formula; system; functional; remark; d_min(Mg–X), X = any neighbouring atom [angstrom]
an extra Mg atom in borophosphosilicate glass with three B and two P to 14 Si; charge +1, mean over cells' lowest sites; r²SCAN; "this method missed its lab check; the glass is a bond-switching model; charge or spin leaves the guest in some cells; an electronic state is unsure"; 1.89